Simulation summary

We ran DFT (PBEsol) on H6PtSr2(110) surface in No. 64 (t_film = 7.7 Å) and found that its surface energy is 0.68 J m-2.

We ran SCAN+rVV10 on Cl4HgK2(001) surface in No. 12 (t_film = 6.9 Å) (remark: doubtful: it includes the strain energy of another functional's geometry) and found that its surface energy is 0.17 J m-2.

When the (110) surface of Zr6N5 in C2/m (13.9 Å film) is calculated with PET-MAD-S 1.6 (machine-learned potential), the surface energy is 2.49 J m-2.

When CGe3Sn2(100) surface in No. 44 (t_film = 9.7 Å) is calculated with PBEsol+D3 (remark: doubtful: it includes the strain energy of another functional's geometry), the surface energy is 0.74 J m-2.